* Ti8Fe3Ni (P422): r²SCAN DOS within ~0.4 eV of EF 1.075 states/eV per atom, Voigt–Reuss–Hill shear modulus 23.76 GPa, Young's modulus (Voigt–Reuss–Hill average) 67.71 GPa, stiffness matrix element C11 187.1 GPa, stiffness matrix element C12 184.6 GPa, stiffness matrix element C13 84.52 GPa
* Nb8Ni3Ru (C2/m), -3% biaxial strain in the (001) plane, other dimensions held: N12 DOS within ~0.4 eV of EF 0.943 states/eV per atom, energy relative to the unstrained structure 44.58 meV atom⁻¹, mean in-plane stress (negative in compression) -14.59 GPa